CsCl-type HfPt was studied in PBEsol (remark: doubtful), where its Voigt–Reuss–Hill shear modulus equals 33.13 GPa, its polycrystalline Young's modulus (Hill) equals 94.16 GPa, its stiffness matrix element C12 equals 186.6 GPa, its Voigt-Reuss-Hill Poisson ratio ν_VRH equals 0.421, its longitudinal wave speed cL in a polycrystal equals 3.725 km s⁻¹ and its shear sound speed (polycrystalline) equals 1.377 km s⁻¹.
Within PET-OMat-S (machine-learned potential), CaMg2N2 (space group P-3m1) is found to have a Voigt–Reuss–Hill shear modulus of 72.35 GPa, a polycrystalline Young's modulus (Hill) of 174.9 GPa, a stiffness matrix element C11 of 208.3 GPa, a stiffness matrix element C12 of 61.66 GPa, a stiffness matrix element C13 of 50.04 GPa and a stiffness matrix element C33 of 166.9 GPa.